Simulation summary

Co2Al [Cmcm]; DFT (r2SCAN); slope of ln(magnetic moment) vs. ln(volume) 0.92; K 173 GPa
Mn2Fe4Ge2C [Fmmm]; DFT (r2SCAN); slope of ln(magnetic moment) vs. ln(volume) 0.88; K 138 GPa
calcium lanthanum iron oxide CaLaFe2O6 [Pmn21]; r²SCAN+U; slope of ln(magnetic moment) vs. ln(volume) 0.04; K 176 GPa
cobalt nickel arsenide Co6NiAs4 [P-6m2]; DFT (r2SCAN); slope of ln(magnetic moment) vs. ln(volume) 5.40; K 161 GPa
KMnH2BP2O9 [P21/c]; r²SCAN+U; slope of ln(magnetic moment) vs. ln(volume) 0.01; K 49.2 GPa
NiCr3S6 [R-3]; DFT (r2SCAN); slope of ln(magnetic moment) vs. ln(volume) 0.68; K 68.0 GPa
europium zinc silicide EuZnSi [P63/mmc]; DFT (r2SCAN); slope of ln(magnetic moment) vs. ln(volume) 0.02; K 57.2 GPa
Sc-Co-Au compound Sc4Co3Au [P4/mmm]; DFT (r2SCAN); slope of ln(magnetic moment) vs. ln(volume) 1.71; K 103 GPa